Computed values

With r2SCAN+rVV10, we obtain for InGaO₃(0001) (P6₃/mmc) with a BaZnO₂(101̄0) (P3₁21) overlayer an interface separation energy of 2.30 J/m², a closest atomic contact across the interface of 1.78 Å and a potential step due to the interface dipole of -2.01 eV.

With r2SCAN+rVV10, we obtain for Ge(110) (Fd3̄m) with a ThS₂(011) (Pnma) overlayer an interface separation energy of 1.18 J/m², a closest atomic contact across the interface of 2.37 Å and a potential step due to the interface dipole of -0.155 eV.

Calculations on TiO₂(101) (P4₂/mnm) with a MoS₂(0001) (P6₃/mmc) overlayer with r2SCAN+rVV10 yield an interface separation energy of 0.376 J/m², a closest atomic contact across the interface of 2.97 Å and a potential step due to the interface dipole of -0.172 eV.

Calculations on CuInSe₂(103) (I4̄2d) with a CaTiSiO₅(100) (P2₁/c) overlayer with r2SCAN+rVV10 yield an interface separation energy of 0.584 J/m², a closest atomic contact across the interface of 2.15 Å and a potential step due to the interface dipole of -1.08 eV.

Calculations on MgTe(101̄0) (P6₃mc) with a Ti(0001) (P6₃/mmc) overlayer, coincidence cell 2 with r2SCAN+rVV10 (remark: this method failed a lab check: work of separation) yield an interface separation energy of 1.75 J/m².

Calculations on AgInSe₂(110) (I4̄2d) with a LaYO₃(100) (Pnma) overlayer with r2SCAN+rVV10 yield an interface separation energy of 1.08 J/m², a closest atomic contact across the interface of 2.07 Å and a potential step due to the interface dipole of -1.14 eV.

Calculations on BeS(110) (F4̄3m) with a MgF₂(100) (P4₂/mnm) overlayer with r2SCAN+rVV10 yield an interface separation energy of 0.724 J/m², a closest atomic contact across the interface of 1.53 Å and a potential step due to the interface dipole of -0.774 eV.

With r2SCAN+rVV10, we obtain for Ca₂Si(100) (Pnma) with a Cu(111) (Fm3̄m) overlayer, coincidence cell 2 (remark: this method failed a lab check: work of separation) an interface separation energy of 1.34 J/m².